Within WC, zinc-blende GaN (#216) is found to have an energy relative to the wurtzite structure of 5.27 meV/atom.